Crystal & System & Functional & Remark & Result \\
\hline
aqueous Ti-O scission with H$_2$O$_2$ as the etching species (no O-O cleavage, Ti(OH)F$_2$-OTi(OH)$_3$ cluster for TiO$_2$) & 3 further explicit waters, etchant at 1 mol/L, a path on which the metal first binds the new group & ωB97M-V/C-PCM//B3LYP-D4 & this method missed its lab check; the change with temperature is unreliable; the metal has fewer neighbors than in many solids, so may react far more easily than its film; the metal may hold too few waters; ωB97M-V's barriers on metals are below measured ones; forms with a further bridge, which can be much lower, were left out & log10 of the Eyring rate per bond in s⁻¹ (80 °C, 1 mol/L of etchant) 6.7 \\
the aqueous cleavage of the Ge-Ge bond of Ge(GeH3)3-GeH3 (a cluster model of germanium) by acid hydrolysis with H3O⁺ & 3 further explicit waters, etchant at 1 mol/L, direct path with no adduct & LC-ωPBE-D3(BJ)/SMD//B3LYP-D4 & this method missed its lab check; the change with temperature is unreliable; ωB97M-V's barriers for Ge and SiGe are far above those from measured etch rates & log10 of the Eyring rate per bond in s⁻¹ (80 °C, 1 mol/L of etchant) -17.6; log10 of the Eyring rate per bond in s⁻¹ (160 °C, 1 mol/L of etchant) -13.6 \\
aqueous cleavage of the Si-H bond of Si(OH)-H on an edge of a ten-atom cage cut from silicon and capped with H, as on a (100) face (a cluster model of silicon) by water (helped by NH3) & 3 further explicit waters, etchant at 1 mol/L, associative path & PBE0-D3(BJ)/SMD//B3LYP-D4 & this method missed its lab check; the change with temperature is unreliable; rough, as its top isn't a saddle & log10 of the Eyring rate per bond in s⁻¹ (80 °C, 1 mol/L of etchant) 0.6 \\
Si–N bond-breaking reaction between HF and Si(NH$_2$)$_2$(OH)-NHSiH$_3$ (silicon nitride in the cluster approximation) under aqueous conditions & 4 further explicit waters, etchant at 1 mol/L, associative path & r2SCAN-D4/SMD//B3LYP-D4 & this method missed its lab check; the change with temperature is unreliable; probably overstates the barrier, as another protonated group would leave first; ωB97M-V's Si-N barriers are far below those from measured etch rates & log10 of the Eyring rate per bond in s⁻¹ (80 °C, 1 mol/L of etchant) 6.1 \\
Ge-Ge bond of the germanium cluster model GeH$_2$(OH)-GeH$_3$ undergoing oxidation by H$_2$O$_2$ plus NH$_3$ in aqueous solution & 3 further explicit waters, etchant at 1 mol/L, its parts already together, one-step oxidation & PBE0-D3(BJ)/SMD//B3LYP-D4 & this method missed its lab check; the change with temperature is unreliable; ωB97M-V's barriers for Ge and SiGe are far above those from measured etch rates & log10 of the Eyring rate per bond in s⁻¹ (80 °C, 1 mol/L of preassociated etchant) -3.4 \\
rupture of the B-O bond in the BSG cluster model B(OH)F-OSi(OH)$_3$ by HF with H$_3$PO$_4$ (aq) & 3 further explicit waters, etchant at 1 mol/L, its parts already together, associative path & ωB97M-V/C-PCM//B3LYP-D4 & this method missed its lab check; the change with temperature is unreliable; rough, as its top isn't a saddle & log10 of the Eyring rate per bond in s⁻¹ (80 °C, 1 mol/L of preassociated etchant) 6.1; log10 of the Eyring rate per bond in s⁻¹ (160 °C, 1 mol/L of preassociated etchant) 5.3 \\
the aqueous cleavage of the Si-Si bond of SiH(OH)-Si on an edge of a ten-atom cage cut from silicon and capped with H, as on a (100) face (a cluster model of silicon) by water (helped by NH3) & 3 further explicit waters, etchant at 1 mol/L, direct path with no adduct & LC-ωPBE-D3(BJ)/SMD//B3LYP-D4 & this method missed its lab check; the change with temperature is unreliable & log10 of the Eyring rate per bond in s⁻¹ (80 °C, 1 mol/L of etchant) 3.7 \\
the aqueous cleavage of the Ge-O bond of Ge(OH)3-OSiH3 (a cluster model of SiGe's oxide) by OH⁻ & no further explicit waters, etchant at 1 mol/L, associative path & DLPNO-CCSD(T)/CBS//B3LYP-D4 plus ωB97M-V/SMD solvation & this method missed its lab check; the change with temperature is unreliable; with so few waters the barrier may be far off & log10 of the Eyring rate per bond in s⁻¹ (80 °C, 1 mol/L of etchant) 5.3 \\
NH$_4$⁺-assisted Si–Ge cleavage by aqueous HF$_2$⁻ in the SiH$_2$(OH)-GeH$_3$ model of SiGe & 3 further explicit waters, etchant at 1 mol/L, its parts already together, associative path & LC-ωPBE-D3(BJ)/SMD//B3LYP-D4 & this method missed its lab check; the change with temperature is unreliable; ωB97M-V's barriers for Ge and SiGe are far above those from measured etch rates & log10 of the Eyring rate per bond in s⁻¹ (80 °C, 1 mol/L of preassociated etchant) 1.2 \\
the aqueous cleavage of the Si-N bond of Si(NHSiH3)(NH2)2-NH2 (a cluster model of silicon nitride) by two HF & 3 further explicit waters, etchant at 1 mol/L, its parts already together, associative path & r2SCAN-D4/SMD//B3LYP-D4 & this method missed its lab check; the change with temperature is unreliable; ωB97M-V's Si-N barriers are far below those from measured etch rates & log10 of the Eyring rate per bond in s⁻¹ (80 °C, 1 mol/L of preassociated etchant) 6.5 \\
Si-O bond cleavage of the Si(C$_2$H$_5$)(CH$_3$)$_2$-OSiH$_3$ cluster for a silylated oxide or low-k film, via acid hydrolysis by H$_3$O⁺ in water & 3 further explicit waters, etchant at 1 mol/L, direct path with no adduct & LC-ωPBE-D3(BJ)/SMD//B3LYP-D4 & this method missed its lab check; the change with temperature is unreliable; probably too high, as the hydronium must stay beside the bond & log10 of the Eyring rate per bond in s⁻¹ (80 °C, 1 mol/L of etchant) -3.6; log10 of the Eyring rate per bond in s⁻¹ (160 °C, 1 mol/L of etchant) -2.1 \\
Ge–N bond cleavage in GeF$_3$-NH$_2$ (a cluster model of an oxidized germanium nitride surface) by H$_3$PO$_4$ in aqueous solution & 3 further explicit waters, etchant at 1 mol/L, associative path & PBE0-D3(BJ)/SMD//B3LYP-D4 & this method missed its lab check; the change with temperature is unreliable & log10 of the Eyring rate per bond in s⁻¹ (80 °C, 1 mol/L of etchant) -0.4; log10 of the Eyring rate per bond in s⁻¹ (160 °C, 1 mol/L of etchant) 2.1 \\
the aqueous cleavage of the Si-Si bond of Si(OH)3-Si(GeH3)3 (a cluster model of SiGe) by HF & 3 further explicit waters, etchant at 1 mol/L, associative path & LC-ωPBE-D3(BJ)/SMD//B3LYP-D4 & this method missed its lab check; the change with temperature is unreliable & log10 of the Eyring rate per bond in s⁻¹ (80 °C, 1 mol/L of etchant) -0.6 \\
aqueous-phase attack of the OH⁻ ion that cleaves the Si–N bond of SiF$_3$-NHSiH$_3$ (a cluster representing silicon nitride) & 4 further explicit waters, etchant at 1 mol/L, associative path & ωB97M-V/C-PCM//B3LYP-D4 & this method missed its lab check; the change with temperature is unreliable; ωB97M-V's Si-N barriers are far below those from measured etch rates & log10 of the Eyring rate per bond in s⁻¹ (80 °C, 1 mol/L of etchant) 4.2 \\
aqueous TaO(OH)$_2$-OTaO(OH)$_2$ + H$_3$PO$_4$ reaction (Ta–O cleavage, Ta$_2$O$_5$ cluster model) & 2 further explicit waters, etchant at 1 mol/L, a path on which the metal first binds the new group & ωB97M-V/C-PCM//B3LYP-D4 & this method missed its lab check; the change with temperature is unreliable; a lower path may exist; the metal has fewer neighbors than in many solids, so may react far more easily than its film; the metal may hold too few waters; ωB97M-V's barriers on metals are below measured ones; forms with a further bridge, which can be much lower, were left out & log10 of the Eyring rate per bond in s⁻¹ (80 °C, 1 mol/L of etchant) -1.0; log10 of the Eyring rate per bond in s⁻¹ (160 °C, 1 mol/L of etchant) 1.6 \\
the aqueous cleavage of the Si-O bond of Si(OH)3-OC2H5 (a cluster model of deposited SiO2) by HF & 3 further explicit waters, etchant at 1 mol/L, associative path & PBE0-D3(BJ)/SMD//B3LYP-D4 & this method missed its lab check; the change with temperature is unreliable & log10 of the Eyring rate per bond in s⁻¹ (80 °C, 1 mol/L of etchant) 1.2 \\
acidic Zn–Se hydrolysis (cluster: Zn(OH)(H$_2$O)$_2$-SeH, model for: ZnSe, etchant: aq. H$_3$O⁺) & 3 further explicit waters, etchant at 1 mol/L, hydrolysis & ωB97M-V/C-PCM//B3LYP-D4 & this method missed its lab check; the change with temperature is unreliable; the metal has fewer neighbors than in many solids, so may react far more easily than its film; the metal may hold too few waters; ωB97M-V's barriers on metals are below measured ones & log10 of the Eyring rate per bond in s⁻¹ (80 °C, 1 mol/L of etchant) 5.3; log10 of the Eyring rate per bond in s⁻¹ (160 °C, 1 mol/L of etchant) 6.8 \\
cleavage of the Ti–N bond in Ti(OH)$_3$-NH$_2$ by HO$_2$⁻ in aqueous solution, the O-O bond of the attacking HO$_2$⁻ staying whole, Ti(OH)$_3$-NH$_2$ modelling oxidized Ti nitride surfaces & 3 further explicit waters, etchant at 1 mol/L, a path on which the metal first binds the new group & r2SCAN-D4/SMD//B3LYP-D4 & this method missed its lab check; the change with temperature is unreliable; the metal has fewer neighbors than in many solids, so may react far more easily than its film; the metal may hold too few waters; ωB97M-V's barriers on metals are below measured ones & log10 of the Eyring rate per bond in s⁻¹ (80 °C, 1 mol/L of etchant) 10.4 \\
aqueous HfF$_3$-OHf(OH)$_3$ + F⁻ reaction (Hf–O cleavage, HfO$_2$ cluster model) & 3 further explicit waters, etchant at 1 mol/L, a path on which the metal first binds the new group & PBE0-D3(BJ)/SMD//B3LYP-D4 & this method missed its lab check; the change with temperature is unreliable; the metal has fewer neighbors than in many solids, so may react far more easily than its film; the metal may hold too few waters; ωB97M-V's barriers on metals are below measured ones; forms with a further bridge, which can be much lower, were left out & log10 of the Eyring rate per bond in s⁻¹ (80 °C, 1 mol/L of etchant) 3.1 \\
aqueous GeH$_2$(OH)-SeGeH$_3$ + HF reaction (Ge–Se cleavage, GeSe cluster model) & 3 further explicit waters, etchant at 1 mol/L, associative path & LC-ωPBE-D3(BJ)/SMD//B3LYP-D4 & this method missed its lab check; the change with temperature is unreliable & log10 of the Eyring rate per bond in s⁻¹ (80 °C, 1 mol/L of etchant) 1.5 \\
the aqueous cleavage of the Si-C bond of Si(OH)F2-CH3 (a cluster model of a low-k organosilicate) by NH2O⁻ & 3 further explicit waters, etchant at 1 mol/L, associative path & DLPNO-CCSD(T)/CBS//B3LYP-D4 plus ωB97M-V/SMD solvation & this method missed its lab check; the change with temperature is unreliable & log10 of the Eyring rate per bond in s⁻¹ (80 °C, 1 mol/L of etchant) -6.8 \\
aqueous Si-Si bond oxidation by H$_2$O$_2$ with added HCl in the Si(SiH$_3$)$_3$-SiH$_3$ cluster used to model silicon & 3 further explicit waters, etchant at 1 mol/L, its parts already together, one-step oxidation & ωB97M-V/C-PCM//B3LYP-D4 & this method missed its lab check; the change with temperature is unreliable & log10 of the Eyring rate per bond in s⁻¹ (80 °C, 1 mol/L of preassociated etchant) -8.5 \\
scission of the Sn-O linkage in Sn(CH$_3$)$_2$(OH)-OSn(OH)$_2$CH$_3$, a cluster model for a tin-oxo photoresist, by the OH⁻ anion in water & 3 further explicit waters, etchant at 1 mol/L, hydrolysis & LC-ωPBE-D3(BJ)/SMD//B3LYP-D4 & this method missed its lab check; the change with temperature is unreliable; rough, as its top isn't a saddle; the metal has fewer neighbors than in many solids, so may react far more easily than its film; the metal may hold too few waters; ωB97M-V's barriers on metals are below measured ones; forms with a further bridge, which can be much lower, were left out & log10 of the Eyring rate per bond in s⁻¹ (80 °C, 1 mol/L of etchant) 10.9 \\
aqueous cleavage of the Si-H bond of Si(OH)-H on an edge of a ten-atom cage cut from silicon and capped with H, as on a (100) face (a cluster model of silicon) by acid hydrolysis with H3O⁺ & 3 further explicit waters, etchant at 1 mol/L, direct path with no adduct & ωB97M-V/C-PCM//B3LYP-D4 & this method missed its lab check; the change with temperature is unreliable; probably too high, as the hydronium must stay beside the bond & log10 of the Eyring rate per bond in s⁻¹ (80 °C, 1 mol/L of etchant) -8.1; log10 of the Eyring rate per bond in s⁻¹ (160 °C, 1 mol/L of etchant) -5.9 \\
aqueous oxidation of the Ge-Ge bond of GeH3-GeH3 (a cluster model of germanium) by H2O2 with F⁻ & 3 further explicit waters, etchant at 1 mol/L, its parts already together, one-step oxidation & r2SCAN-D4/SMD//B3LYP-D4 & this method missed its lab check; the change with temperature is unreliable; ωB97M-V's barriers for Ge and SiGe are far above those from measured etch rates & log10 of the Eyring rate per bond in s⁻¹ (80 °C, 1 mol/L of preassociated etchant) -7.1 \\
the aqueous oxidation of the Ge-Si bond of GeH(OH)2-SiH3 (a cluster model of SiGe) by H2SO5 & 3 further explicit waters, etchant at 1 mol/L, its parts already together, multistep oxidation & PBE0-D3(BJ)/SMD//B3LYP-D4 & this method missed its lab check; the change with temperature is unreliable; ωB97M-V's barriers for Ge and SiGe are far above those from measured etch rates & log10 of the Eyring rate per bond in s⁻¹ (80 °C, 1 mol/L of preassociated etchant) 0.4; log10 of the Eyring rate per bond in s⁻¹ (130 °C, 1 mol/L of preassociated etchant) 0.7 \\
oxidation of the Si–H bond in the silicon cluster model Si(SiH$_3$)$_3$–H by aqueous H$_2$O$_2$ & 3 further explicit waters, etchant at 1 mol/L, one-step oxidation & DLPNO-CCSD(T)/CBS//B3LYP-D4 plus ωB97M-V/SMD solvation & this method missed its lab check; the change with temperature is unreliable & log10 of the Eyring rate per bond in s⁻¹ (80 °C, 1 mol/L of etchant) -11.0 \\
the aqueous cleavage of the Si-O bond of Si(OH)-O at a bridgehead of the cage Si(OSiH2O)3SiH (a cluster model of SiO2) by water (helped by H3PO4) & 3 further explicit waters, etchant at 1 mol/L, associative path & PBE0-D3(BJ)/SMD//B3LYP-D4 & this method missed its lab check; the change with temperature is unreliable & log10 of the Eyring rate per bond in s⁻¹ (80 °C, 1 mol/L of etchant) -1.5; log10 of the Eyring rate per bond in s⁻¹ (160 °C, 1 mol/L of etchant) -1.2 \\
the aqueous cleavage of the Hf-O bond of Hf(OH)3-OZr(OH)3 (a cluster model of doped or mixed HfO2) by HCl & 3 further explicit waters, etchant at 1 mol/L, its parts already together, a path on which the metal first binds the new group & ωB97M-V/C-PCM//B3LYP-D4 & this method missed its lab check; the change with temperature is unreliable; the metal has fewer neighbors than in many solids, so may react far more easily than its film; the metal may hold too few waters; ωB97M-V's barriers on metals are below measured ones; forms with a further bridge, which can be much lower, were left out & log10 of the Eyring rate per bond in s⁻¹ (80 °C, 1 mol/L of preassociated etchant) 3.2 \\
H$_3$PO$_4$ attack on the Si-O bond of the cluster Si(OH)$_3$-OC(O)CH$_3$ representing deposited SiO$_2$, aqueous phase & 3 further explicit waters, etchant at 1 mol/L, associative path & PBE0-D3(BJ)/SMD//B3LYP-D4 & this method missed its lab check; the change with temperature is unreliable & log10 of the Eyring rate per bond in s⁻¹ (80 °C, 1 mol/L of etchant) 6.0; log10 of the Eyring rate per bond in s⁻¹ (160 °C, 1 mol/L of etchant) 5.2 \\
water-phase oxidation of Si-Si in the silicon model cluster SiH$_2$(SiH$_3$)-SiH$_3$ by H$_2$O$_2$ with the H$_3$O⁺ cation & 3 further explicit waters, etchant at 1 mol/L, its parts already together, one-step oxidation & ωB97M-V/SMD//B3LYP-D4 & this method missed its lab check; the change with temperature is unreliable & log10 of the Eyring rate per bond in s⁻¹ (80 °C, 1 mol/L of preassociated etchant) -7.7 \\
the aqueous cleavage of the Si-N bond of Si(NH2)3-NHSi(OH)3 (a cluster model of silicon nitride) by HF with H3O⁺ & 3 further explicit waters, etchant at 1 mol/L, its parts already together, associative path & PBE0-D3(BJ)/SMD//B3LYP-D4 & this method missed its lab check; the change with temperature is unreliable; probably overstates the barrier, as another protonated group would leave first; ωB97M-V's Si-N barriers are far below those from measured etch rates & log10 of the Eyring rate per bond in s⁻¹ (80 °C, 1 mol/L of preassociated etchant) 5.0 \\